When MnFe₂Co (space group Pmm2) is calculated with HSE06, the calculated band gap is 0.0 eV.

When a sheet of MnPt3O8 (space group R-3m) (2 layers) is calculated with rVV10 (remark: not the ground state), the cleavage energy is 0.5 J/m².

When Ge substituting for As (next to 1 Al and 3 Ga) in GaAl5As3Sb3 (space group P3m1) (1 in 12) is calculated with SevenNet-l3i5 (machine-learned potential), the substitution energy is 0.7 eV.

We ran HSEsol on a slab cut parallel to the (11-20) plane of LaCrAs₂ (about 8 Å thick (on the ordered crystal's own axes)) and found that its net magnetic moment is 0.8 μB per atom.